DFT results

crystal; symmetry; case; functional; remark; m_h* (harmonic average over directions) [m_0]
AlB₂O₆Y; No. 148; -; PBEsol+SOC; doubtful; 1.328
Li₂MgS₂Se₂Si; No. 6; Pm order with 58% unlike pairs; AK13; doubtful; 1.868